intergranular diffusion of titanium along the Σ5(210)[001] symmetrical tilt boundary of bcc tungsten by r2SCAN meta-GGA (remark: this method missed its lab check) → Ti–V pair migration energy along [12̄0] (W sites) 3.64 eV, diffusion barrier of the Ti interstitial or interstitialcy along [001] 0.43 eV